{"formula": "LiHgP", "sg": "F-43m", "case": "+3% biaxial strain in the (111) plane, other dimensions held", "xc": "PET-MAD-S 1.6+D3(BJ) (machine-learned potential)", "minimum optical phonon frequency ω_min at the Γ point (imaginary modes negative) [cm^-1]": 119.3}
{"formula": "RbLi4La", "sg": "P6/mmm", "xc": "PBEsol", "near-Fermi-level density of states (DOS, window half-width ≈ 0.2 eV) [states/eV per atom]": 0.869}